Simulation summary

| Crystal | Symmetry | System | Method | Result |
|---|---|---|---|---|
| Sc6Pd5In | C2/m | V_{Pd}^{×} center (site 1 of 3), supercell size: 24 atoms, reference: pure elements | DFT (r2SCAN) | formation enthalpy 2.2 eV |
| CdGa2SiO6 | P-3m1 | neutral O vacancy (next to 3 Si), 40-atom cell | hybrid DFT (HSE06) | calculated largest gap near E_F 1.272 eV; calculated highest occupied to lowest unoccupied eigenvalue gap 1.272 eV |